DFT results

crystal & space group & functional & width of the Fermi-level window between the doping limits [eV] \\
\hline
stannite CuZn$_{2}$InS$_{4}$ & I$\bar{4}$2m, #121 & derived from HSE06, and from the study of doping limits (r2SCAN, against HSE06's band edges) & 1.20 \\
ZnGeAsP & Cc, #9 & derived from HSE06, and from the study of doping limits (r2SCAN+rVV10, against HSE06's band edges) & 1.46 \\
chalcopyrite lithium gallium ditelluride & I$\bar{4}$2d, #122 & derived from HSE06+D3, and from the study of doping limits (r2SCAN, against HSE06's band edges) & 1.38 \\
ordered ZnSnSb$_{0.5}$As$_{1.5}$ & C2, #5 & derived from HSE06, and from the study of doping limits (r2SCAN+rVV10, against HSE06's band edges) & 1.04 \\
In$_{6}$WO$_{12}$ & R$\bar{3}$, #148 & derived from HSE06, and from the study of doping limits (r2SCAN, against HSE06's band edges) & 1.59 \\
alpha-tin(II) selenide & Pnma, #62 & derived from HSE06, and from the study of doping limits (r2SCAN+rVV10, against HSE06's band edges) & 1.41 \\
ordered CuIn$_{0.5}$Al$_{0.5}$Se$_{0.5}$S$_{1.5}$ & P1, #1 & derived from HSE06, and from the study of doping limits (r2SCAN, against HSE06's band edges) & 1.62 \\
In$_{5}$SnSb$_{3}$Te & C222$_{1}$, #20 & derived from HSE06, and from the study of doping limits (r2SCAN+rVV10, against HSE06's band edges) & 0.21 \\
CuZn2GaS4 & I-42m & derived from HSE06, and from the study of doping limits (r2SCAN, against HSE06's band edges) & 1.43 \\
Zn2AlO2N & P63mc & derived from HSE06, and from the study of doping limits (r2SCAN, against HSE06's band edges) & 0.81 \\
MgInGaTe$_{4}$ & I$\bar{4}$, #82 & derived from HSE06, and from the study of doping limits (r2SCAN+rVV10, against HSE06's band edges) & 0.73 \\
Cu$_{2}$CdSiTe$_{2}$Se$_{2}$ & Fmm2, #42 & derived from HSE06, and from the study of doping limits (r2SCAN+rVV10, against HSE06's band edges) & 0.68 \\
Sr$_{4}$TiN$_{4}$ & P$\bar{1}$, #2 & derived from HSE06, and from the study of doping limits (r2SCAN, against HSE06's band edges) & 1.96 \\
AgZnInTe$_{3}$ & Cm, #8 & derived from HSE06, and from the study of doping limits (r2SCAN, against HSE06's band edges) & 0.87 \\
ordered Mg$_{0.25}$Zn$_{0.75}$S & P$\bar{4}$3m, #215 & derived from HSE06, and from the study of doping limits (r2SCAN+rVV10, against HSE06's band edges) & 3.52 \\
zincblende calcia & - & derived from HSE06, and from the study of doping limits (r2SCAN, against HSE06's band edges) & 6.09 \\
Mg$_{4}$TiN$_{4}$ & Cmcm, #63 & derived from HSE06, and from the study of doping limits (r2SCAN, against HSE06's band edges) & 1.39 \\
Ba3Mo2O9 & R-3c & derived from HSE06, and from the study of doping limits (r2SCAN, against HSE06's band edges) & 3.13 \\
ordered Mg$_{0.25}$Hg$_{0.5}$Cd$_{0.25}$S & I$\bar{4}$2m, #121 & derived from HSE06, and from the study of doping limits (r2SCAN+rVV10, against HSE06's band edges) & 1.69 \\
scheelite erbium vanadate & - & derived from HSE06, and from the study of doping limits (r2SCAN, against HSE06's band edges) & 3.35 \\
Al$_{2}$GeTe & I$\bar{4}$2d, #122 & derived from HSE06+D3, and from the study of doping limits (r2SCAN, against HSE06's band edges) & 1.07 \\
LiAlSi & F-43m & derived from HSE06, and from the study of doping limits (r2SCAN, against HSE06's band edges) & 1.28 \\
CuHg$_{2}$InSe$_{4}$ & I$\bar{4}$2m, #121 & derived from HSE06, and from the study of doping limits (r2SCAN, against HSE06's band edges) & 0.54 \\
ordered GaSb$_{0.125}$P$_{0.875}$ & F$\bar{4}$3m, #216 & derived from HSE06, and from the study of doping limits (r2SCAN, against HSE06's band edges) & 2.43 \\
AgHg2GaTe4 & I-42m & derived from HSE06, and from the study of doping limits (r2SCAN+rVV10, against HSE06's band edges) & 0.48 \\
Cu$_{2}$HgGeTeSe$_{3}$ & Cm, #8 & derived from HSE06, and from the study of doping limits (r2SCAN+rVV10, against HSE06's band edges) & 0.54 \\
Cu$_{2}$ZnSiSeS$_{3}$ & Pc, #7 & derived from HSE06, and from the study of doping limits (r2SCAN+rVV10, against HSE06's band edges) & 0.72 \\
magnesia (MgO) & - & derived from HSE06, and from the study of doping limits (r2SCAN, against HSE06's band edges) & 5.88 \\
PtSiSb & Pbca & derived from HSE06, and from the study of doping limits (r2SCAN, against HSE06's band edges) & 1.45 \\
ZnIn2SnP4 & I-4 & derived from HSE06, and from the study of doping limits (r2SCAN+rVV10, against HSE06's band edges) & 0.96 \\
ordered CuAlTe$_{1.5}$Se$_{0.5}$ & C2, #5 & derived from HSE06, and from the study of doping limits (r2SCAN+rVV10, against HSE06's band edges) & 1.07 \\
CsNdCdTe$_{3}$ & Cmcm, #63 & derived from HSE06, and from the study of doping limits (r2SCAN+rVV10, against HSE06's band edges) & 1.90 \\